At the HSE06 hybrid DFT level, NbTa4PtAl2 in No. 6 shows a calculated band gap of 0.0 eV.
According to rev-vdW-DF2, SO2 in Aea2 (at 1 GPa) has a calculated band gap of 2.3 eV.